First-principles data

[r2SCAN+rVV10] (Ca, Si) co-doped layered hexagonal Al0.67Sc0.33N with 2.08% Ca and 2.08% Si on the cation sites, layers held flat, cell and ions relaxed to zero stress, single Al30Sc16SiCaN48 SQS cell: effective coordination number of Si = 4.5, mean interatomic distance from Si to its bonded neighbors = 1.862 Å, effective coordination number of N = 4.5, mean interatomic distance from N to its bonded neighbors = 2.015 Å
[r2SCAN+rVV10] orthorhombic antipolar Hf0.5Zr0.5O2 (space group No. 61, Pbca) containing silicon on 3.12% and cerium on 3.12% of its cation sites, cell and ions relaxed to zero stress, single Hf15Zr15SiCeO64 SQS cell: effective coordination number of Si = 4.7, mean interatomic distance from Si to its bonded neighbors = 1.767 Å, effective coordination number of Hf = 6.8, mean interatomic distance from Hf to its bonded neighbors = 2.134 Å, effective coordination number of Zr = 6.8, mean interatomic distance from Zr to its bonded neighbors = 2.147 Å